Computed values

[PBEsol] rhombohedral SnSi5 (#155): lowest optical phonon at the zone centre (negative if imaginary) = 61.81 cm⁻¹